Calculated properties

## Mo3WNb [#42]
r2SCAN meta-GGA results
DOS within ~0.2 eV of EF: 0.466 states/eV per atom

## BaSb2 [#11], (001)-plane biaxial strain: -1.5%
DFT (PBEsol) results
V/N: 33.3 Å³ per atom

## SnSi5 [#11], (001)-plane biaxial strain: +2%
DFT (PBEsol) results
V/N: 22.8 Å³ per atom

## Al2Ru3 [#187]
DFT-LDA results
remark: doubtful: the average over energy may be far from the value at the Fermi level itself, and can even change the other way
DOS within ~0.2 eV of EF: 1.208 states/eV per atom